crystal  system  theory  remark  molecular ΔE_ads (negative for binding) [eV]
clean W(110)  Mo(CO)6 adsorbed on a full inhibitor layer of butylamine (bound by BuNH2 → C4H10N* + ½ H2; 6.1 per nm²), 1.48 nm² periodic slab model  r2SCAN+rVV10  not checked against measurements  -0.34
clean Cu(111)  C6H6 adsorbed, 0.88 nm² periodic slab model  RPBE//r2SCAN+rVV10  not checked against measurements  0.59
clean Mo(110)  MoO2Cl2 adsorbed on a full inhibitor layer of butyl(dimethylamino)dimethylsilane (bound by SiMe2(nBu)(NMe2) → SiC8H20N* + ½ H2; 2.0 per nm²), less one molecule per cell,, 1.54 nm² periodic slab model  r2SCAN+rVV10  not checked against measurements  -5.10
a-HfO2 (6.7 OH/nm²)  tricarbonyl(trimethylenemethane)ruthenium adsorbed on a full inhibitor layer of trimethoxy(propyl)silane (bound by Si(nPr)(OMe)3 + H* → SiC5H13O2* + CH4O; 2.5 per nm²), less one molecule per cell,, 1.19 nm² periodic slab model  rev-vdW-DF2//r2SCAN+rVV10  not checked against measurements; one patch of a glass that a learned potential made  -0.61
clean Co(0001)  bis(ethylcyclopentadienyl)ruthenium adsorbed on a full inhibitor layer of ethanol (bound by EtOH → C2H5O* + ½ H2; 5.4 per nm²), 1.47 nm² periodic slab model  optB88-vdW//r2SCAN+rVV10  not checked against measurements  -0.79
bare Ru(0001)  MoO2Cl2 adsorbed on a full inhibitor layer of butylphosphonic acid (bound by BuPO3H2 → PC4H10O3* + ½ H2; 5.7 per nm²), less one molecule per cell,, 1.57 nm² cell  r2SCAN+rVV10  not checked against measurements; the reference layer relaxed to a lower form  -2.64
amorphous Si3N4 with 4.3 NH2 and 4.3 NH per nm²  WF6 adsorbed on a full inhibitor layer of acetic acid (bound by AcOH + NH2* → C2H3O2* + NH3; 4.3 per nm²), 1.16 nm² cell  optB88-vdW//r2SCAN+rVV10  not checked against measurements; one patch of a glass that a learned potential made; the slab has a lower form  -0.56
a-Al2O3 (F coverage: 7.2 nm⁻²)  (dimethylamino)trimethylsilane adsorbed, 1.11 nm² periodic slab model  HSE06-D3(BJ)//r2SCAN+rVV10  not checked against measurements; one patch of a glass that a learned potential made; the slab has a lower form  -1.92
TiN(100) (clean surface)  MoO2Cl2 adsorbed on a full inhibitor layer of pyridine (bound by pyridine → C5H4N* + ½ H2; 4.5 per nm²), less one molecule per cell,, 1.78 nm² periodic slab model  optB88-vdW//r2SCAN+rVV10  not checked against measurements; the adsorbed precursor is ionized, so this holds only at about one per cell  -1.24
amorphous SiO2 slab with a surface OH density of 4.1 nm⁻² after a single ligand exchange between (NtBu)2(NMe2)2Mo and O-H* giving O-Mo(NtBu)2(NMe2)* and Me2NH  H2 adsorbed, 1.45 nm² periodic slab model  HSE06-D3(BJ)//r2SCAN+rVV10  not checked against measurements; one patch of a glass that a learned potential made; the slab has a lower form  -0.09
AlN(0001) surface terminated by NH2 on three quarters of the top Al and by NH3 on the remaining quarter  tricarbonyl(1,3-cyclohexadiene)ruthenium adsorbed, 1.00 nm² periodic slab model  HSE06-D3(BJ)//r2SCAN+rVV10  not checked against measurements; the polar slab has an unscreened field  -0.63
clean TiSi2(001) with the C54 structure  HfCl4 adsorbed on a full inhibitor layer of ethanol (bound by EtOH → C2H5O* + H*; 5.1 per nm²), less one molecule per cell,, 1.57 nm² periodic slab model  optB88-vdW//r2SCAN+rVV10  not checked against measurements; the slab has a lower form  -0.71